Formula & Symmetry & System & Method & Remark & ρ_res [μΩ-cm] & Residual electrical resistivity normalized by defect concentration [μΩ cm per % of sites] \\
\hline
Ir (iridium) & Fm-3m, no. 225 & random distribution of Ti on the Ir sublattice, N_defects/N_sites = 5.8/100, static ions, directional average & LDA + Kubo-Greenwood on PBEsol geometries & spin-orbit coupling, which is left out, would probably raise it & 18.3 & 3.2 \\
Al (aluminum) & Fm-3m, no. 225 & random distribution of Cu on the Al sublattice, N_defects/N_sites = 5.8/100, static ions, directional average & r²SCAN + Kubo-Greenwood on PBEsol geometries & - & 3.6 & 0.62 \\
RhSi (rhodium silicide) & Pnma, no. 62 & random distribution of N on the Rh sublattice, 6.0 defects per 100 lattice sites, i.e. 12% of the Rh sublattice, static lattice, directionally averaged & r²SCAN + Kubo-Greenwood on PBEsol geometries & the true value may be far higher, owing to localization; the host has few or slow carriers, so it may be off severalfold; many defects may have changed form on relaxing & 303 & 50 \\
W (tungsten) & Im-3m, no. 229 & random distribution of Sb on the W sublattice, N_defects/N_sites = 3.0/100, static ions, directional average & LDA + Kubo-Greenwood on PBEsol geometries & spin-orbit coupling, which is left out, would probably raise it & 25.1 & 8.4 \\